DFT results

| crystal | system | functional | remark | result |
|---|---|---|---|---|
| clean (0001) surface of ruthenium | Si atom (bonded to F and 3 C) of intact adsorbed SiMe3F, coverage 0.99 per nm² | PBEsol ΔSCF on r2SCAN+rVV10 geometries | not checked against measurements; at best metastable, as a reacted form is lower; the hole is probably overscreened in this small cell | core-level Si 2p3/2 binding-energy shift (relative to Si bonded to F and 3 C in gaseous SiMe3F, after adding the adsorbate-free surface's work function) -0.53 eV |
| bare, unpassivated (0001) surface of the α polymorph of Al<sub>2</sub>O<sub>3</sub> | Si atom (bonded to 2 H and 2 I, and to O of the surface) of intact adsorbed SiH2I2, coverage 0.73 per nm² | HSE06 ΔSCF on r2SCAN+rVV10 geometries | not checked against measurements; at best metastable, as a reacted form is lower | chemical shift of the silicon 2p3/2 binding energy relative to Si with 2 H and 2 I neighbours in SiH<sub>2</sub>I<sub>2</sub> vapour -0.11 eV |
| clean a-InGaZnO<sub>4</sub> slab | Si atom (in Cl2HSi; bonded to H and 2 Cl, and to O of the surface) of reacted SiHCl3 (split into Cl2HSi (on O and Zn) and Cl (on Ga)), coverage 0.86 per nm² | r2SCAN ΔSCF on r2SCAN+rVV10 geometries | not checked against measurements; one small patch, and a learned potential made the glass; other products may be lower | Si 2p3/2 binding energy shift vs. gaseous SiHCl<sub>3</sub> (reference Si bonded to H and 3 Cl) -0.89 eV; initial-state part of the Si 2p3/2 shift (relative to Si bonded to H and 3 Cl in gaseous SiHCl3) 0.04 eV; final-state (screening) part of the Si 2p3/2 shift (relative to Si bonded to H and 3 Cl in gaseous SiHCl3) -0.93 eV |
| (2×2) phase of fcc-site O on Ir(111) at 1/4 ML coverage | Si atom (in C3H9Si; bonded to 3 C, and to O of the surface) of reacted SiMe3Cl (split into C3H9Si (on O) and Cl (on Ir)), coverage 0.98 per nm² | PBEsol ΔSCF on r2SCAN+rVV10 geometries | not checked against measurements; other products may be lower | Si 2p3/2 core-level shift relative to Si bonded to 3 C and Cl in gas-phase SiMe3Cl (adsorbate-free surface's work function added) -1.02 eV |